First-principles data

| formula | symmetry | system | functional | WF [eV] |
|---|---|---|---|---|
| SrMg5Ge2 | Immm | (103) surface | LDA | 4.03 |
| orthorhombic YScAl | Cmcm, No. 63 | (010) surface plane | r2SCAN | 3.46 |
| monoclinic NbW4 | C2/m, No. 12 | (20-1) surface plane | r2SCAN | 4.29 |
| W2CuAl5 | P4/mmm | (112) surface | r2SCAN | 4.55 |